DFT results

Crystal; Symmetry; Functional; Result
lithium metaarsenate (LiAsO₃); C2/c, #15; r2SCAN; "⟨q_Bader⟩(Li) 0.91 e; ⟨q_Bader⟩(As) 2.83 e; ⟨q_Bader⟩(O) -1.25 e"
Rh₆MnW; P4/mmm, #123; r2SCAN with spin–orbit coupling; "magneto-crystalline anisotropy energy density K_MCA 1.36 MJ/m³; magnetocrystalline energy 0.94 meV per magnetic atom; μ₀H_a 8.7 T; hardness parameter κ 3.31; theoretical limit of the magnetic energy product (BH)_max 31 kJ/m³; spin magnetization μ₀M 0.39 T"
SnCs₂As₂S₆; P-3m1, #164; r2SCAN+rVV10 shifted to the HSE06 gap; "calculated absorption onset energy minus bandgap 0.89 eV; photon energy at which the direct absorption coefficient reaches 10 μm⁻¹ 3.17 eV; α at 589 nm (direct transitions only) 1.2 per μm; ideal solar cell efficiency η (thickness L = 0.5 μm, direct absorption) 11.2 %"
K3Pm3US8; R-3m; r2SCAN+rVV10; splitting between the top valence band and the next same-spin band 0.05 eV
Pt₂HfY₂; P4/mbm, #127; r2SCAN; "Y 4d projected DOS at the Fermi level (states/eV per Y atom) 0.96; Hf 5d projected DOS at the Fermi level (states/eV per Hf atom) 0.97; Pt 5d projected DOS at the Fermi level (states/eV per Pt atom) 0.17"
Ag₂SBr₂; C2/m, #12; HSE06; calculated energy band gap 0.00 eV
ZnPdHf₄; Cmmm, #65; r2SCAN; "shear modulus of elasticity 57.2 GPa; E 150 GPa; Poisson's coefficient ν 0.31; theoretical density 12.6 g/cc; bulk modulus of elasticity 130 GPa; universal anisotropic index 0.62"
BiAu₂Sb₃; R-3, #148; r2SCAN+rVV10; "mean Au Bader volume 24.1 Å³; mean Bi Bader volume 27.1 Å³; mean Sb Bader volume 26.3 Å³"
LiCuPtO4; Imma; r2SCAN+U; density of states at the Fermi level with spin-orbit coupling 0.36 per eV per atom
Ga₆Zn₁₂Au; R-3, #148; r2SCAN; cell volume per atom 17.0 A^3/atom
Pd₈SiP₂; C2/m, #12; r2SCAN; "Im ε_inter at ħω = 3 eV 11; Im ε_inter at ħω = 5 eV 7.3"
CuScSi₂; Cmcm, #63; r2SCAN; "unscreened Drude plasma frequency ħω_p 3.53 eV; minimum principal-axis bare plasma energy ħω_p,min 3.20 eV; lowest plasmon frequency 17.32 eV; plasmonic FOM (−Re ε/Im ε) at 633 nm 0.07; fraction of incident sunlight absorbed by an opaque specimen 40 %; visible transmittance T_vis at a film thickness of 10 nm 21 %"